Simulation summary

Compound; Case; Method; q_TS(Mg) of the reacting atom (Bader) [e]; q_TS(Cl) of the reacting atom (Bader) [e]; q_TS(H) of the reacting atom (Bader) [e]
MgCl2 surface with (10-14) orientation; ligand transfer Cl* + CH3COOH → CH3COO* + HCl, which hands CH3COO to a top Mg atom (originally bonded to 5 Cl), 1.56 nm² cell; r²SCAN+rVV10; 1.75; -0.38; 0.35